Computed values

orthorhombic intermetallic PdCu₃Ag₅ [No. 44] was studied in DFT-PBEsol, where its volume equals 14.7 Å³/atom.
monoclinic Cu₂HfSe₃ (copper hafnium selenide) [No. 11] was studied in MACE-MPA-0+D3(BJ) (machine-learned potential), where its volume equals 20.5 Å³/atom.